α-CsCl (No. 221), neutral F interstitial, 32-atom cell
functional: PBEsol
net spin moment of the cell: 1 μB
largest spin moment on one atom: 0.362 μB

trigonal Sn₂Ge₃Si₃ (No. 156), As incorporated on the Si sublattice (next to 1 Ge and 3 Si), 8.33% As
functional: PBEsol
remark: doubtful
net spin moment of the cell: 0.214 μB
largest spin moment on one atom: 0.013 μB

ZrO2 (P42/nmc), Nb substituting for Zr, 1 in 8
functional: PBEsol
net spin moment of the cell: 1 μB
largest spin moment on one atom: 0.718 μB

ZrS₂, neutral Zr-site vacancy in a sheet, under -0.75% of biaxial strain in its plane, 36-atom cell
functional: LDA
remark: doubtful: the moment doesn't fit the electron count, so bands are partly filled on this k-mesh
net spin moment of the cell: 3 μB
largest spin moment on one atom: 0.460 μB

tetragonal GeSiC₂ (No. 115), In incorporated on the Ge sublattice, 1 in 8
functional: HSE06
remark: doubtful
net spin moment of the cell: 0.000 μB
largest spin moment on one atom: 0.000 μB

rhombohedral ScAlO₃ (No. 155), Zn incorporated on the Al sublattice, 1 in 8
functional: r²SCAN
net spin moment of the cell: 0.999 μB
largest spin moment on one atom: 0.119 μB

trigonal Cd₃Se₂Te (No. 156), Sb incorporated on the Te sublattice, 1 in 4
functional: HSE06
remark: doubtful
net spin moment of the cell: 0.000 μB
largest spin moment on one atom: 0.000 μB

GeSi5N8 (I-4), Al substituting for Si (site 2 of 2), 1 in 20
functional: PBE
net spin moment of the cell: 1 μB
largest spin moment on one atom: 0.049 μB

WMo3Te8 (P-6m2), neutral Te vacancy (site 2 of 4), 36-atom cell
functional: r²SCAN
net spin moment of the cell: 2 μB
largest spin moment on one atom: 0.531 μB

W2Mo2S7Se (P3m1), V substituting for Mo (next to 3 S and 3 Se), 16.7% V
functional: PBE+D3(BJ)
remark: doubtful
net spin moment of the cell: 0.234 μB
largest spin moment on one atom: 0.105 μB

rhombohedral TiSiC₂ (No. 160), B incorporated on the C sublattice (next to 1 Si and 3 Ti), 1 in 14
functional: r²SCAN
remark: doubtful
net spin moment of the cell: 1 μB

monoclinic SiO₂ (No. 15), N incorporated on the O sublattice (site 3 of 3), 4.17% N
functional: PBEsol
net spin moment of the cell: 1 μB
largest spin moment on one atom: 0.529 μB

hexagonal InGaSeTe (No. 187), Sn incorporated on the Ga sublattice, under -0.5% of biaxial strain in the (0001) plane (on the ordered crystal's own axes), 1 in 8
functional: r²SCAN+D3(BJ)
remark: doubtful: the moment doesn't fit the electron count, so bands are partly filled on this k-mesh
net spin moment of the cell: 0.667 μB
largest spin moment on one atom: 0.112 μB

trigonal Zn₄GeSiO₈ (No. 156), N incorporated on the O sublattice (site 3 of 4), 1 in 16
functional: PBE
net spin moment of the cell: 1 μB
largest spin moment on one atom: 0.440 μB

HfSSe (P2/m), neutral Hf vacancy (next to 2 S and 4 Se), 24-atom cell
functional: PBE
remark: doubtful: the moment doesn't fit the electron count, so bands are partly filled on this k-mesh
net spin moment of the cell: 1.204 μB
largest spin moment on one atom: 0.285 μB

tetragonal Bi₂O₂Se (No. 139), As incorporated on the Se sublattice, 1 in 5
functional: PBE
remark: doubtful
net spin moment of the cell: 1 μB
largest spin moment on one atom: 0.230 μB